Calculated properties

reaction MoCp(CO)2* → Mo(CO)2* + (Cp)* on Mo(321); rev-vdW-DF2 (remark: the saddle has no imaginary mode on a rigid slab; the barrier may be too low, as DFT didn't follow the whole path; the saddle is mainly another motion than the bond's breaking); Mo-C distance in the transition state (breaking bond) 3.50 Å; net Bader charge on the adsorbate in the transition state -2.66 e; zero-point correction to the forward barrier -0.12 eV